ordered Mg2.5Zn0.5Ag2 [P4/mmm] | r2SCAN meta-GGA | shear modulus: 33.1 GPa | Young's modulus: 85.5 GPa | Poisson ratio: 0.29 | density: 5.74 g/cm³ | hydrostatic bulk modulus: 68.1 GPa | universal anisotropy index: 2.4